## Si3C2Ge (Imm2), (100)-oriented surface, 9.6 Å thick film
r2SCAN results
remark: doubtful: it includes the strain energy of another functional's geometry
surface energy: 1.4 J/m^2

## SnSi3Ge4 (P3m1), Sb substituting for Sn, 1 in 4
PBE results
electronic density of states near the Fermi level (within about 0.4 eV): 0.140 states/eV per atom

## Zn2PBr (P3m1)
PET-OMAD-S (machine-learned potential) results
average volume per atom: 23 Å³ per atom

## elpasolite Rb2KCrF6
r2SCAN results
magnetization M: 0.3 μ_B/atom

## BC8 Ge, (110)-oriented surface, 10.0 Å slab, dangling bonds saturated with H
PW91 results
remark: doubtful: it includes the strain energy of another functional's geometry
surface energy referenced to the bulk and molecular H2: 0.225 J/m^2

## EuZn2P2 (P-3m1)
PBEsol results
calculated VBM–CBM gap: 0.0 eV

## PbTiTe3 (R3m)
PBE results
electronic density of states near the Fermi level (within about 0.2 eV): 0.540 states/eV per atom

## Al4As3F3 (Cm), (010)-oriented surface, 5.9 Å thick film
HSE06@PBE results
calculated VBM–CBM gap: 1.9 eV

## HfTiO4 (Pmn21), (100)-oriented surface, 5.8 Å thick film
SevenNet-0 (machine-learned potential) results
surface energy: 0.4 J/m^2

## Al3InN4 (P-43m)
PET-OMat-S+D3(BJ) (machine-learned potential) results
average volume per atom: 12 Å³ per atom

## LiTiO2 (I41/amd), (001)-oriented surface, 6.3 Å thick film
PBEsol results
electronic density of states near the Fermi level (within about 0.2 eV): 0.245 states/eV per atom

## GeBiSbTe4 (R3m)
r2SCAN results
calculated VBM–CBM gap: 0.4 eV
lab value: GeBiSbTe4 (trigonal, R-3m): band gap 0.2 eV